| Crystal | Symmetry | Functional | Result |
|---|---|---|---|
| BiIn₂SbO₈ | Cmmm, No. 65 | DFT (r2SCAN) | rms displacement along one axis at 0 K (Bi) 0.027 Å; rms displacement along one axis at 0 K (In) 0.032 Å; rms displacement along one axis at 0 K (Sb) 0.029 Å; rms displacement along one axis at 0 K (O) 0.057 Å |
| Ca4Se3S | P2/c | r2SCAN+rVV10 | rms displacement along one axis at 0 K (Ca) 0.051 Å; rms displacement along one axis at 0 K (Se) 0.042 Å; rms displacement along one axis at 0 K (S) 0.053 Å |
| BaMnO₃ | P6₃cm, No. 185 | r2SCAN+U | rms displacement along one axis at 0 K (Ba) 0.040 Å; rms displacement along one axis at 0 K (Mn) 0.037 Å; rms displacement along one axis at 0 K (O) 0.056 Å |
| BaAgBiSe₃ | P2₁/m, No. 11 | r2SCAN+rVV10 | rms displacement along one axis at 0 K (Ag) 0.050 Å; rms displacement along one axis at 0 K (Ba) 0.042 Å; rms displacement along one axis at 0 K (Bi) 0.038 Å; rms displacement along one axis at 0 K (Se) 0.045 Å |
| ε-NiIn | - | DFT (r2SCAN) | rms displacement along one axis at 0 K (Ni) 0.042 Å; rms displacement along one axis at 0 K (In) 0.038 Å |
| TaN | I41md | DFT (r2SCAN) | rms displacement along one axis at 0 K (Ta) 0.022 Å; rms displacement along one axis at 0 K (N) 0.047 Å |
| tetragonal ZrOS | - | DFT (r2SCAN) | rms displacement along one axis at 0 K (Zr) 0.033 Å; rms displacement along one axis at 0 K (O) 0.050 Å; rms displacement along one axis at 0 K (S) 0.046 Å |
| Ac₂O₂Se | P3̄m1, No. 164 | DFT (r2SCAN) | rms displacement along one axis at 0 K (Ac) 0.029 Å; rms displacement along one axis at 0 K (O) 0.060 Å; rms displacement along one axis at 0 K (Se) 0.042 Å |
| K₂Mg(CO₃)₂ | R3̄m, No. 166 | DFT (r2SCAN) | rms displacement along one axis at 0 K (K) 0.057 Å; rms displacement along one axis at 0 K (Mg) 0.053 Å; rms displacement along one axis at 0 K (C) 0.052 Å; rms displacement along one axis at 0 K (O) 0.064 Å |
| Pd₅B₂ | C2/c, No. 15 | DFT (r2SCAN) | rms displacement along one axis at 0 K (Pd) 0.036 Å; rms displacement along one axis at 0 K (B) 0.067 Å |
| TlTaWO6 | Ima2 | DFT (r2SCAN) | rms displacement along one axis at 0 K (Tl) 0.055 Å; rms displacement along one axis at 0 K (Ta) 0.029 Å; rms displacement along one axis at 0 K (W) 0.028 Å; rms displacement along one axis at 0 K (O) 0.057 Å |
| CaMg2 | P63/mmc | DFT (r2SCAN) | rms displacement along one axis at 0 K (Ca) 0.059 Å; rms displacement along one axis at 0 K (Mg) 0.066 Å |